Calculated properties

DFT-r2SCAN predicts that Li2Ga2GeS6 (space group Fdd2) (remark: signs depend on the cell's orientation) has an ions' part of the Pockels coefficient (r51) of -0.58 pm/V, an ions' part of the Pockels coefficient (r33) of 0.73 pm/V, an ions' part of the Pockels coefficient (r13) of 0.55 pm/V, an ions' part of the Pockels coefficient (r23) of -0.16 pm/V and an ions' part of the Pockels coefficient (r42) of -0.26 pm/V.

r2SCAN and r2SCAN+rVV10 gives VAg3Se3S (space group R3m) (remark: signs depend on the cell's orientation) an ions' part of the Pockels coefficient (r13) of 0.28 pm/V, an ions' part of the Pockels coefficient (r33) of -0.18 pm/V, an ions' part of the Pockels coefficient (r51) of -0.08 pm/V and an ions' part of the Pockels coefficient (r22) of 0.10 pm/V.

r2SCAN and r2SCAN+rVV10 gives Ag2TeSe2S (space group Cc) (remark: signs depend on the cell's orientation) an ions' part of the Pockels coefficient (r33) of -14.9 pm/V, an ions' part of the Pockels coefficient (r31) of 5.41 pm/V, an ions' part of the Pockels coefficient (r23) of -8.42 pm/V, an ions' part of the Pockels coefficient (r13) of -7.81 pm/V, an ions' part of the Pockels coefficient (r53) of 1.43 pm/V and an ions' part of the Pockels coefficient (r42) of -6.15 pm/V.

DFT-r2SCAN predicts that ZnMg2S3 (space group Cc) (remark: signs depend on the cell's orientation) has an ions' part of the Pockels coefficient (r33) of -0.19 pm/V, an ions' part of the Pockels coefficient (r62) of -0.18 pm/V, an ions' part of the Pockels coefficient (r21) of -0.20 pm/V, an ions' part of the Pockels coefficient (r11) of 0.19 pm/V, an ions' part of the Pockels coefficient (r42) of 0.10 pm/V and an ions' part of the Pockels coefficient (r23) of 0.12 pm/V.

DFT-r2SCAN predicts that Mo3Bi10O24 (space group C2) (remark: signs depend on the cell's orientation) has an ions' part of the Pockels coefficient (r22) of 1.90 pm/V, an ions' part of the Pockels coefficient (r43) of -0.89 pm/V, an ions' part of the Pockels coefficient (r12) of 0.99 pm/V, an ions' part of the Pockels coefficient (r63) of -0.96 pm/V, an ions' part of the Pockels coefficient (r61) of 0.64 pm/V and an ions' part of the Pockels coefficient (r52) of -0.54 pm/V.

r2SCAN and r2SCAN+rVV10 predicts that Ba2GeTe2F2 (space group P-4m2) (remark: signs depend on the cell's orientation) has an ions' part of the Pockels coefficient (r13) of -6.55 pm/V and an ions' part of the Pockels coefficient (r51) of 0.00 pm/V.

DFT-r2SCAN gives BeZn3O4 (space group I-42m) (remark: signs depend on the cell's orientation) an ions' part of the Pockels coefficient (r63) of -0.67 pm/V and an ions' part of the Pockels coefficient (r41) of -0.58 pm/V.

DFT-r2SCAN predicts that Sc4Zr3O12 (space group P1) (remark: signs depend on the cell's orientation) has an ions' part of the Pockels coefficient (r22) of 0.33 pm/V, an ions' part of the Pockels coefficient (r32) of -0.30 pm/V, an ions' part of the Pockels coefficient (r11) of 0.26 pm/V, an ions' part of the Pockels coefficient (r12) of -0.25 pm/V, an ions' part of the Pockels coefficient (r33) of 0.17 pm/V and an ions' part of the Pockels coefficient (r43) of -0.10 pm/V.

DFT-r2SCAN predicts that AlYSr2S5 (space group Cmc21) (remark: signs depend on the cell's orientation) has an ions' part of the Pockels coefficient (r23) of -0.76 pm/V, an ions' part of the Pockels coefficient (r42) of -0.63 pm/V, an ions' part of the Pockels coefficient (r33) of -0.51 pm/V, an ions' part of the Pockels coefficient (r51) of 0.02 pm/V and an ions' part of the Pockels coefficient (r13) of 0.00 pm/V.

DFT-r2SCAN gives Zn5Se4S (space group P3m1) (remark: signs depend on the cell's orientation) an ions' part of the Pockels coefficient (r33) of 0.20 pm/V, an ions' part of the Pockels coefficient (r13) of -0.25 pm/V, an ions' part of the Pockels coefficient (r51) of -0.22 pm/V and an ions' part of the Pockels coefficient (r22) of -0.04 pm/V.

DFT-r2SCAN gives Cu2Al2TeSe3 (space group C2) (remark: signs depend on the cell's orientation) an ions' part of the Pockels coefficient (r43) of 0.54 pm/V, an ions' part of the Pockels coefficient (r63) of 0.41 pm/V, an ions' part of the Pockels coefficient (r32) of 0.37 pm/V, an ions' part of the Pockels coefficient (r52) of 0.26 pm/V, an ions' part of the Pockels coefficient (r41) of 0.20 pm/V and an ions' part of the Pockels coefficient (r22) of 0.11 pm/V.

DFT-r2SCAN gives half-Heusler IrTiSb (remark: signs depend on the cell's orientation) an ions' part of the Pockels coefficient (r41) of -0.97 pm/V.

DFT-r2SCAN predicts that tellurium(IV) oxide (space group Fdd2) (remark: signs depend on the cell's orientation) has an ions' part of the Pockels coefficient (r42) of -5.41 pm/V, an ions' part of the Pockels coefficient (r51) of -4.56 pm/V, an ions' part of the Pockels coefficient (r33) of -2.83 pm/V, an ions' part of the Pockels coefficient (r13) of -1.51 pm/V and an ions' part of the Pockels coefficient (r23) of -1.06 pm/V.

r2SCAN and r2SCAN+rVV10 gives KNdSiS4 (space group P21) (remark: signs depend on the cell's orientation) an ions' part of the Pockels coefficient (r22) of -0.64 pm/V, an ions' part of the Pockels coefficient (r32) of 0.71 pm/V, an ions' part of the Pockels coefficient (r12) of 0.78 pm/V, an ions' part of the Pockels coefficient (r52) of -0.61 pm/V, an ions' part of the Pockels coefficient (r43) of 0.08 pm/V and an ions' part of the Pockels coefficient (r61) of -0.05 pm/V.

r2SCAN and r2SCAN+rVV10 predicts that barium hexafluorophosphate (space group P1) (remark: signs depend on the cell's orientation) has an ions' part of the Pockels coefficient (r12) of 1.78 pm/V, an ions' part of the Pockels coefficient (r61) of 1.70 pm/V, an ions' part of the Pockels coefficient (r22) of -1.58 pm/V, an ions' part of the Pockels coefficient (r52) of 0.27 pm/V, an ions' part of the Pockels coefficient (r41) of 0.21 pm/V and an ions' part of the Pockels coefficient (r63) of -0.02 pm/V.

DFT-r2SCAN predicts that melilite-type Be2La2GeO7 (remark: signs depend on the cell's orientation) has an ions' part of the Pockels coefficient (r41) of -0.18 pm/V and an ions' part of the Pockels coefficient (r63) of -0.11 pm/V.

DFT-r2SCAN gives AlGaMgO4 (space group P4122) (remark: signs depend on the cell's orientation) an ions' part of the Pockels coefficient (r41) of 0.00 pm/V.

r2SCAN and r2SCAN+rVV10 gives Ag3NbTe2S2 (space group Cmm2) (remark: signs depend on the cell's orientation) an ions' part of the Pockels coefficient (r51) of 0.03 pm/V, an ions' part of the Pockels coefficient (r33) of -0.58 pm/V, an ions' part of the Pockels coefficient (r13) of 1.08 pm/V, an ions' part of the Pockels coefficient (r42) of -0.26 pm/V and an ions' part of the Pockels coefficient (r23) of -0.04 pm/V.

DFT-r2SCAN gives Y2WO6 (space group P212121) (remark: signs depend on the cell's orientation) an ions' part of the Pockels coefficient (r63) of 3.39 pm/V, an ions' part of the Pockels coefficient (r41) of 2.42 pm/V and an ions' part of the Pockels coefficient (r52) of 0.75 pm/V.

r2SCAN and r2SCAN+rVV10 predicts that ZnCd3Se4 (space group P-43m) (remark: signs depend on the cell's orientation) has an ions' part of the Pockels coefficient (r41) of -0.69 pm/V.

DFT-r2SCAN gives Al2AuCuO4 (space group P-6m2) (remark: signs depend on the cell's orientation) an ions' part of the Pockels coefficient (r22) of -0.01 pm/V.